Formula  Symmetry  Method  ρ(300 K) for 8 nm × 8 nm wire [uOhm cm]
Ni2GaAl2  P-3m1  PBEsol  16.5